compound & space group & method & first-neighbor distance r(O–H) [Å] & first-neighbor distance r(H–F) [Å] & first-neighbor distance r(V–F) [Å] \\
\hline
(H3O)VF6 & P-1 & r2SCAN+rVV10 & 0.99 & 1.55 & 1.74 \\